Simulation summary

The reaction Y-O + NH3 → Y-NH2 + H-O of one molecule with one Y-O bond in Y<sub>2</sub>O<sub>3</sub> (amorphous) (at one 2.16 Å bond picked as typical, with the attacked Y bonded to 6 O, and the leaving O to 4 Y at angles of 87°, 100° and 105° to the bond, before the molecule comes) was studied in r2SCAN+rVV10 (remark: a learned potential made the glass), where its Bader effective charge of the Y being attacked equals 2.19 e and its Bader charge of the leaving oxygen equals -1.44 e.